DFT results

According to r²SCAN on HSE06 geometries, interstitial vanadium (V, which isn't a vacancy) in diamond-cubic Ge [Fd-3m] (at the measured lattice, charge +2, spin 3/2, about Td symmetry) has a total spin population on the Ge atoms of 0.47 electrons and a total spin population on the V atoms of 2.54 electrons.